[r²SCAN] sodium silver sulfide (Na₃AgS₂) (No. 72): conduction-band density-of-states effective mass = 0.42 m_e, conduction band effective density of states N_c at room temperature = 6.8e+18 per cm³, ΔE to next CB = 0.72 eV, hole effective mass m_p* = 1.6 m_e, hole density-of-states effective mass = 2.7 m_e, valence-band effective DOS at room temperature = 1.1e+20 per cm³
[r²SCAN] FrCm(SeO4)2 (P-3): conduction-band density-of-states effective mass = 0.61 m_e, conduction band effective density of states N_c at room temperature = 1.2e+19 per cm³, separation between the lowest conduction band and the next one of the same spin = 0.41 eV, hole effective mass m_p* = 21 m_e, hole density-of-states effective mass = 16 m_e, valence-band effective DOS at room temperature = 1.6e+21 per cm³